amorphous indium zinc oxide with an atomic In:Zn ratio of 1:5, O atom (of a hydroxyl; neighbours Zn at 2.04 Å (which has 4 O), Zn at 2.05 Å (4 O), In at 2.14 Å (5 O); H at 0.979 Å; 0.98 Å from the defect) at interstitial H (charge +1; as a hydroxyl; nearest metals In at 2.5 Å, Zn at 2.5 Å, Zn at 2.6 Å, Zn at 2.8 Å and Zn at 2.8 Å), 1 eV broadening, energies calibrated against the measured ZnO peak
functional: r2SCAN with half a core hole
remark: such values missed their lab check; a learned potential made the glass; includes a lasting rearrangement of the glass
onset of the O K-edge absorption (where the cross-section reaches 0.25 Mb): 533.47 eV
centroid of the O K-edge absorption (over 528 to 548 eV): 540.25 eV
peak energy of the O K-edge absorption (the only peak): 539.1 eV

vacuum-separated ZrO2 (010) slab containing 6 cation planes and constructed from the antipolar orthorhombic structure (space group Pbca), hkl in the 10.1 × 5.3 × 5.1 Å cell setting, NH-for-O substitution at 2 per 51 Å² on each face
functional: r2SCAN on r2SCAN+rVV10 geometries
remark: not checked against measurements; the bare film is only metastable
energy change from the bare film (per O replaced by NH, taking up NH3 and giving off H2O, negative if favorable): 0.976 eV

dissociation of adsorbed Al(CH3CH(CH2)CH3)3 into Al(CH3CH(CH2)CH3)2* plus CH3CH(CH2)CH3* on mixed Al/Ni-terminated NiAl(110) preloaded with 7.3 CO per square nanometre, 1.64 nm² surface supercell
functional: harmonic transition-state theory on rev-vdW-DF2
remark: this method missed its lab check on clean surfaces' barriers; the barrier may be far too high, as the top wasn't joined to the reactant; any barrier to entering the layer is left out; no saddle, as the path falls straight to the products; may be too fast, as any rise to the separated fragments isn't counted
log10 of the reaction probability per collision from the gas (300 °C, if the layer doesn't block it): -9.0

amorphous-phase Ga2O3, O atom (bonded to 2 Ga at 1.76 to 1.78 Å), quenched, defect-free, sample ID 5
functional: r2SCAN with semicore states
remark: such values missed their lab check; a learned potential made the glass
quadrupole coupling C_Q of ¹⁷O: -6.28 MHz